Computed values

| Compound | Case | Functional | Remark | Result |
|---|---|---|---|---|
| Zn_4 cluster on α-cristobalite SiO₂(101) with 4.9 single silanols per nm² | most stable configuration found, no reaction with the surface | rev-vdW-DF2 | the same calculation in r2SCAN+rVV10 missed its lab check | binding energy per atom against isolated adatoms (positive if bound) 0.13 eV; energy to detach one atom as an isolated adatom 0.36 eV; energy per atom relative to the bulk metal 0.85 eV; binding energy per atom against free atoms (positive if bound) 0.25 eV; energy to split into adsorbed clusters of 2 and 2 atoms 0.44 eV |
| Pt_3 cluster on the clean InP(110) surface | most stable isomer identified, with any surface reaction | DFT (PBEsol) | the same calculation in r2SCAN+rVV10 missed its lab check; an atom lies within the surface; may include a change of the surface itself; it reacts with the surface, and a lower structure may well be missing | binding energy per atom against isolated adatoms (positive if bound) 0.48 eV |
| 2-atom Sn cluster on the β-Si₃N₄(101̄0) surface terminated by 4.5 NH₂ and 4.5 NH per nm² | most stable configuration found, no reaction with the surface | rev-vdW-DF2 | the same calculation in r2SCAN+rVV10 missed its lab check; may include a change of the surface itself | binding energy per atom against isolated adatoms (positive if bound) 0.77 eV; energy to detach one atom as an isolated adatom 1.54 eV |
| supported Sn_3 cluster on the θ-TaN(0001) surface with a complete NH layer in the next N positions | most stable configuration found, no reaction with the surface | RPBE | the same calculation in r2SCAN+rVV10 missed its lab check; an idealized termination | binding energy per atom against isolated adatoms (positive if bound) -0.31 eV; energy to detach one atom as an isolated adatom -0.08 eV; binding energy per atom against free atoms (positive if bound) 1.51 eV |
| a 3-atom Mg cluster on Si(111), with one CH3 on each top Si atom | lowest form found, unreacted with the surface | rev-vdW-DF2 | the same calculation in r2SCAN+rVV10 missed its lab check | binding energy per atom against isolated adatoms (positive if bound) 0.12 eV; energy to detach one atom as an isolated adatom 0.29 eV; energy per atom relative to the bulk metal 1.13 eV; binding energy per atom against free atoms (positive if bound) 0.24 eV |
| In_3 on W(110)-(2×1)-O (0.5 ML, threefold hollow sites) | most stable configuration found, no reaction with the surface | DFT (PBEsol) | the same calculation in r2SCAN+rVV10 missed its lab check | binding energy per atom against isolated adatoms (positive if bound) 0.08 eV; energy to detach one atom as an isolated adatom 0.11 eV; binding energy per atom against free atoms (positive if bound) 2.82 eV |